Simulation summary

At the r²SCAN level, Ga2Te3 in Cc shows a computed Kane energy of the transition across the least direct gap of 0.16 eV.
At the r²SCAN level, Zr4BN3 in Pm-3m shows a spread of the superconducting gap over the Fermi surface in r2SCAN, with any correction for spin-orbit coupling of 59 %, a London penetration depth without defects in r2SCAN, with any correction for spin-orbit coupling of 46 nm, a coherence length without defects in r2SCAN, with any correction for spin-orbit coupling of 120 nm, a product of λ and the phonons' mean square energy in r2SCAN, with any correction for spin-orbit coupling of 1058 meV² and a logarithmic mean energy of the phonons that couple in r2SCAN, with any correction for spin-orbit coupling of 31.6 meV.
According to Boltzmann equation in the hybrid HSE06, La4AuTe3 in Cmmm (remark: without scattering by electrons or spins, k-mesh untested; metallic, and in good metals electrons carry most of the heat; the lattice part leaves out scattering by electrons, so may be too high) has a ratio of the best direction's lattice thermal conductivity to the worst's at 300 K by the Boltzmann equation in HSE06 of 1.04, a lattice thermal conductivity in its worst direction at 300 K by the Boltzmann equation in HSE06 of 9.13 W/(m K) and a mean lattice thermal conductivity in HSE06 at 300 K of 9.27 W/(m K).
At the r²SCAN level, zirconium nickel boride (ZrNi5B2) in Immm, No. 71 shows a volume of 10.4 Å³/atom.
At the r²SCAN level, the (311) surface of Hf6Co16Ge7 in Fm-3m shows a surface energy of 2.32 J/m2.
According to r²SCAN, SrCo2In9 in P6/mmm has a formation energy of -0.15 eV/atom.
According to G₀W₀@r2SCAN, yttrium rhodium germanide (Y2Rh3Ge) in R-3m, No. 166 has a lifetime of electrons at 2 eV by G0W0 of 8.9 fs, an inelastic mean free path of electrons at 2 eV by G0W0 of 2.2 nm, an inelastic mean free path of electrons at 5 eV by G0W0 of 0.7 nm, a lifetime of holes at 2 eV by G0W0 of 5.6 fs and an inelastic mean free path of holes at 2 eV by G0W0 of 1.8 nm.
At the r²SCAN level, sodium lead fluoride (NaPbF3) in Pna21, No. 33 shows a net magnetic moment of 0.00 μB/atom.